## Hf1 K1 O3 [#15]
SevenNet-l3i5 (machine-learned potential) results
bulk elastic modulus: 40 GPa

## Al2 Co5 Ti3 [#123], (110) slab, 4.1 Å film
r²SCAN+rVV10 results
remark: doubtful
vacuum work function: 4.48 eV

## Al1 Cu6 [#166]
r²SCAN results
formation enthalpy: -0.01 eV atom⁻¹

## In2 S3 Si1 [#2], sheet, 2 layers
rVV10 results
conduction-band effective mass: 0.88 m0

## Sr3Cu2Ge3 [Cmcm], neutral Ge interstitial, 32-atom cell
optPBE-vdW results
average DOS within approximately ±0.4 eV of the Fermi level: 0.497 states/eV per atom

## Bi1 La3 N1 P1 [#11], (010) slab, 8.6 Å film
HSE results
calculated energy gap: 0.96 eV

## Ag3CuF8 [R-3m], Cd substituting for Cu, 1 in 4
HSE results
remark: doubtful: it includes the strain energy of another functional's geometry
substitution energy E_sub: -1.60 eV

## Bi3 Sb1 Sc2 Te9 [#1]
HSE06+D3(BJ) results
calculated largest E_g near the Fermi energy: 1.349 eV
calculated HOMO-LUMO energy gap ΔE_HL: 1.349 eV

## Ga2 Ni1 Sc1 [#63], (001) slab, 12.8 Å film
r²SCAN results
surface energy γ: 1.86 J m-2

## Al1 N2 Ti1 [#166], (11-20) slab, 8.7 Å film
TM results
vacuum work function: 3.88 eV

## Ag2 Al1 Se4 Sr1 [#23]
r²SCAN results
average DOS within approximately ±0.4 eV of the Fermi level: 0.269 states/eV per atom

## Fe1 Ni1 Pd1 Pt1 [#160], (11-20) slab, 6.7 Å film
GGA-PBEsol results
vacuum work function: 4.74 eV